First-principles data

compound; case; method; remark; decrease in IR intensity per cell (single-line equivalent, matched by peak height) [km/mol]
α-cristobalite SiO2(101) with 4.9 single silanols per nm²; loss peak (mostly the C-H stretch of CH bonded to two C and Ru) in the infrared difference spectrum (after less before, reacting groups only, field normal to the surface, 20 cm-1 line width) of the step O-Ru(C5H5)* + H2O → O-Ru(OH)* + CpH (earlier: RuCp2 binds at O-H and loses Cp as CpH), 1.6 nm² cell; r²SCAN+rVV10; "not checked against measurements; the product may have lower forms"; 1.9